compound	space group	system	functional	remark	result
AlReSi	I4mm, No. 107	-	RPA@r2SCAN	doubtful: it includes the strain energy of another functional's geometry	E_form -0.47 eV/atom
MgRbP	P4/nmm, No. 129	-	r2SCAN	-	density 2.917 g/cm3; avg. NN distance r_NN 2.923 Å; length of lattice vector a 4.492 Å; c-axis lattice parameter 7.943 Å; mean distance between the rubidium site and the 13 closest atoms 3.676 Å
In₂ScYN₄	P4mm, No. 99	-1% equibiaxial strain in (001)	vdW-DF3-opt1	-	computed direct gap E_g,dir 0.600 eV
Al₂MgSe₄	I-42m, No. 121	-1.5% equibiaxial strain in (001)	LDA	-	volume per atom 23.7 Å^3/atom